{"compound": "Nb6ReAl", "space_group": "Pm-3", "method": "r²SCAN", "formation energy [eV/atom]": -0.2}
{"compound": "BaO8P2Si", "space_group": "C2/m", "system": "pressure: 3 GPa", "method": "r²SCAN", "volume [Å³/atom]": 12}